According to the Bethe-Salpeter equation (on r2SCAN's bands, from HSE06's gap), Rb2AlTi2BO8 (P3, #143) (gap: HSE06) has a first bright exciton energy (based on the HSE06 gap) of 4.17 eV.

According to r2SCAN+rVV10, SeOCl2 (P-1, #2) has a computed E_g^dir of 3.30 eV.

According to r2SCAN+U, Bi2CuTiO6 (P21/c) has a net spin moment of 0.00 μ_B/atom.

At the DFT (r2SCAN) level, TmPd6Sb (P4/mmm, #123) shows a cell volume per atom of 16.4 Å^3/atom.